palmierite-type Ba3Nb2O8 (R-3m)
functional: G0W0 with spin-orbit coupling
theoretical bandgap energy: 6.71 eV

Hf3Nb2AlSn3 (P63/mcm)
functional: DFT (r2SCAN)
theoretical bandgap energy: 0.00 eV